At the r2SCAN+D3(BJ) level, C3H6N8 (space group #2) (remark: doubtful) shows a hole conductivity effective mass (directional harmonic mean) of 2.665 m₀.